Cd3Zn2S3Se2 (Cm) (+2.25% uniaxial strain along [001], other dimensions held) was studied in Stillinger-Weber (force field), where its energy relative to the unstrained cell equals 4.433 meV/atom and its uniaxial stress, positive in tension equals 2.585 GPa. Mg2Zn2SeTe3 (Pmm2) was studied in PET-MAD-S 1.6 (machine-learned potential), where its volume equals 29.3 Å³ per atom. PbSiBi2 (R3m) was studied in vdW-DF-C09, where its formation energy equals 0.36 eV per atom. Pb2BiTaO6 (Pmm2) was studied in r2SCAN (remark: doubtful), where its hole mass (harmonic mean over directions) equals 1.469 m_e.